Computed values

| formula | space group | functional | result |
|---|---|---|---|
| trigonal KTl<sub>3</sub>Co<sub>2</sub>Cl<sub>8</sub> | P-3m1 | r²SCAN+U+rVV10 | electron mass parallel to the c-axis 11 m₀ |
| trigonal Cs<sub>4</sub>BaP<sub>6</sub>O<sub>18</sub> | P31c | r²SCAN | electron mass m* in the basal (ab) plane 0.52 m₀; electron mass parallel to the c-axis 0.51 m₀ |
| monoclinic Cu<sub>2</sub>HfTe<sub>2</sub>Se | C2/m | r²SCAN | electron effective mass along [010] 0.26 m₀; electron effective mass along an axis tilted 8 degrees from [101] 1.3 m₀; effective mass of electrons at an angle of 21° to the crystallographic c axis 3.4 m₀ |
| monoclinic Sr<sub>2</sub>V<sub>3</sub>O<sub>9</sub> | P2<sub>1</sub>/c | r²SCAN+U | electron mass parallel to the c-axis 1.2 m₀; electron effective mass along [010] 17 m₀ |
| monoclinic rubidium bisulfate | P2<sub>1</sub>/c | r²SCAN | electron effective mass along [010] 0.51 m₀; electron effective mass along an axis tilted 5 degrees from [101] 0.54 m₀; electron effective mass along an axis tilted 7 degrees from [10−1] 0.55 m₀ |
| triclinic C<sub>11</sub>H<sub>12</sub>Cl<sub>3</sub>NO<sub>3</sub> | P-1 | r²SCAN+rVV10 | effective electron mass along a direction 16° from [010] 1.6 m₀; effective mass of conduction electrons along a direction inclined 20° to the reciprocal lattice vector a* 5.6 m₀ |
| monoclinic ZnCrF<sub>5</sub> | C2/c | r²SCAN+U | electron mass parallel to the c-axis 0.75 m₀; effective electron mass along a* 4.5 m₀; electron effective mass along [010] 15 m₀ |
| K₃IrCl₇ | Cm, No. 8 | r²SCAN+rVV10 | electron effective mass along [010] 8.6 m₀; electron effective mass along a 15 m₀ |
| monoclinic Rb<sub>2</sub>SrThO<sub>4</sub> | P2/m | r²SCAN | electron effective mass along [010] 0.48 m₀; effective mass of conduction electrons along a direction inclined 6° to the reciprocal lattice vector a* 0.56 m₀; effective mass of electrons at an angle of 6° to the crystallographic c axis 0.70 m₀ |
| orthorhombic LiMnPaS<sub>4</sub> | Imma | r²SCAN | electron effective mass along [010] 3.2 m₀; electron effective mass along a 7.2 m₀ |
| monoclinic (C<sub>6</sub>H<sub>8</sub>N<sub>4</sub>)Cl<sub>2</sub> | C2/m | r²SCAN+rVV10 | electron m* at 22° relative to the a–b plane normal 1.7 m₀; electron effective mass along [010] 2.0 m₀; electron effective mass along an axis tilted 3 degrees from [10−1] 4.7 m₀ |
| triclinic ZnGaCl<sub>4</sub> | P-1 | r²SCAN+rVV10 | effective mass of conduction electrons along a direction inclined 17° to the reciprocal lattice vector a* 0.71 m₀; effective electron mass along a direction 12° from [010] 0.73 m₀; out-of-plane (⊥ ab) electron effective mass m* 19 m₀ |
| SrYScTe4 | P2/m | r²SCAN+rVV10 | electron effective mass along [010] 0.30 m₀; electron effective mass along [101] 0.38 m₀; electron effective mass along an axis tilted 3 degrees from [10−1] 4.1 m₀ |
| tetragonal Zn<sub>2</sub>GeSiAs<sub>4</sub> | I-4 | r²SCAN | electron mass m* in the basal (ab) plane 0.20 m₀; electron mass parallel to the c-axis 0.18 m₀ |
| hexagonal RbY<sub>2</sub>InS<sub>4</sub> | P-6m2 | r²SCAN+rVV10 | electron mass m* in the basal (ab) plane 0.61 m₀ |
| kaolinite (Al<sub>2</sub>Si<sub>2</sub>O<sub>5</sub>(OH)<sub>4</sub>) | - | r²SCAN+rVV10 | electron effective mass along an axis tilted 6 degrees from [1−1−1] 0.48 m₀; effective electron mass m*<sub>e</sub> (⊥ to that direction) 0.50 m₀ |